Simulation summary

- ZnSiN₂ (R3m), bismuth atom occupying a zinc lattice site (BiZn), sublattice concentration 1/7: rVV10 calculated largest Eg near the Fermi energy 1.141 eV, calculated energy gap between occupied and unoccupied states 0.000 eV
- MoSSe, sheet: DFT (PBEsol) calculated largest Eg near the Fermi energy 1.547 eV, calculated energy gap between occupied and unoccupied states 1.547 eV